DFT results

Formula  Symmetry  Method  Result
AuCu₄Sb  F-43m  DFT-r2SCAN  D(EF) with spin-orbit interaction 0.20 per eV per atom
RhCoTi₂  P4/mmm  DFT-r2SCAN  intensity reflection coefficient at 450 nm 54 %; intensity reflection coefficient at 550 nm 48 %; intensity reflection coefficient at 633 nm 47 %; intensity reflection coefficient at 650 nm 46 %
4H-NbSe2  P-6m2  r2SCAN+rVV10  average Bader volume of Nb 13.7 Å3; average Bader volume of Se 26.8 Å3
LiIn3Cl6  Fm-3m  r2SCAN+rVV10 shifted to the HSE06 gap  static refractive index n(0) 2.00; high-frequency dielectric constant 3.98; 589 nm refractive index 2.06; Abbe value 22; threshold energy for direct absorption of 1 per micrometer 4.52 eV; computed blueshift of the absorption onset from the bandgap 1.01 eV
Ga₂Rh₄Sc₃  P-3m1  DFT-r2SCAN  formation energy per atom -0.9 eV/atom
Al₂Pt₅Sc  I4/mmm  DFT-r2SCAN  average partial charge on scandium by Bader partitioning 1.73 e; average partial charge on platinum by Bader partitioning -1.24 e; average partial charge on aluminum by Bader partitioning 2.24 e
Nb₃Ta₂Ti  C2/m  DFT-r2SCAN  density of states at the Fermi energy 1.49 per eV per atom
La2ScAgO  P4/mmm  DFT-r2SCAN  magnetic polarization J 0.077 T; spin polarisation at the Fermi level 23 %